{"formula": "Co₂NiPd₂Pt₅Cu₆", "sg": "P1", "xc": "DFT-PBEsol", "total magnetic moment per atom [μB/atom]": 0.29}